crystal & symmetry & method & result \\
\hline
BaPdAl3 & Cmcm & r2SCAN & quadrupole coupling size (Pd) 80.3 MHz; highest NQR line (Pd) 23.9 MHz \\
tetragonal Sc2InGe2 & #127 & r2SCAN & quadrupole coupling size (In) 95.4 MHz; highest NQR line (In) 15.9 MHz; field gradient Vzz (Ge) -11.0 ×10²¹ V/m²; field gradient's asymmetry (Ge) 0.18; quadrupole coupling size (Ge) 52.1 MHz; highest NQR line (Ge) 8.66 MHz \\
tetragonal La2PdPt3Si4 & #115 & r2SCAN & quadrupole coupling size (Pd) 43.8 MHz; highest NQR line (Pd) 13.1 MHz \\
monoclinic KNaCoO3 & #15 & r2SCAN+U & quadrupole coupling size (Na) 2.02 MHz; highest NQR line (Na) 1.15 MHz; field gradient Vzz (Co) 10.9 ×10²¹ V/m²; field gradient's asymmetry (Co) 0.88; quadrupole coupling size (Co) 110 MHz; highest NQR line (Co) 21.7 MHz \\
Ba3Mg2In & Cmmm & r2SCAN & quadrupole coupling size (In) 82.1 MHz; highest NQR line (In) 13.5 MHz \\
Sr2EuCu2GaO7 & Ima2 & r2SCAN+U & quadrupole coupling size (Cu) 56.7 MHz; highest NQR line (Cu) 28.4 MHz; field gradient Vzz (Ga) -9.25 ×10²¹ V/m²; field gradient's asymmetry (Ga) 0.16; quadrupole coupling size (Ga) 38.3 MHz; highest NQR line (Ga) 19.2 MHz \\
trigonal BaCaMg2Sn2 & #164 & r2SCAN & quadrupole coupling size (Ca) 0.049 MHz; highest NQR line (Ca) 0.010 MHz; field gradient Vzz (Mg) 1.53 ×10²¹ V/m²; field gradient's asymmetry (Mg) 0.00; quadrupole coupling size (Mg) 7.36 MHz; highest NQR line (Mg) 2.21 MHz \\
tetragonal Ba2CuZn7 & #115 & r2SCAN & quadrupole coupling size (Cu) 19.5 MHz; highest NQR line (Cu) 9.76 MHz \\
trigonal CsNaB2Br8 & #147 & r2SCAN+rVV10 & quadrupole coupling size (Na) 0.148 MHz; highest NQR line (Na) 0.074 MHz; field gradient Vzz (B) -0.125 ×10²¹ V/m²; field gradient's asymmetry (B) 0.00; quadrupole coupling size (B) 0.123 MHz; highest NQR line (B) 0.062 MHz \\
CaTiTa(PO4)3 & R3c & r2SCAN+U & quadrupole coupling size (Ti) 53.6 MHz; highest NQR line (Ti) 11.5 MHz; field gradient Vzz (Ta) -27.5 ×10²¹ V/m²; field gradient's asymmetry (Ta) 0.01; quadrupole coupling size (Ta) 2106 MHz; highest NQR line (Ta) 451 MHz \\
orthorhombic Gd2Cu2Tl & #65 & r2SCAN & quadrupole coupling size (Cu) 30.7 MHz; highest NQR line (Cu) 15.5 MHz; field gradient Vzz (Tl) -24.5 ×10²¹ V/m²; field gradient's asymmetry (Tl) 0.89 \\
orthorhombic HfZnAl & #74 & r2SCAN & quadrupole coupling size (Zn) 7.53 MHz; highest NQR line (Zn) 2.26 MHz; field gradient Vzz (Al) 1.43 ×10²¹ V/m²; field gradient's asymmetry (Al) 0.01; quadrupole coupling size (Al) 5.06 MHz; highest NQR line (Al) 1.52 MHz \\